compound	space group	theory	result
CaMgAuAl	Cmc21	r2SCAN	plasma frequency 4.52 eV; rms Fermi velocity 6.47 ×10⁵ m/s; resistivity times mean free path 16.6 ×10⁻¹⁶ Ω m²; lowest plasma frequency 3.70 eV; highest plasma frequency 5.11 eV; resistivity times mean free path along best axis 13.5 ×10⁻¹⁶ Ω m²
K2BaSbH	P4/mmm	r2SCAN+rVV10 shifted to the HSE06 gap	refractive index at long wavelengths 2.60; electronic permittivity 6.77; refractive index at 589 nm 2.94; birefringence at long wavelengths 0.350; birefringence at 589 nm 0.323; onset of direct absorption at 1 per μm 1.25 eV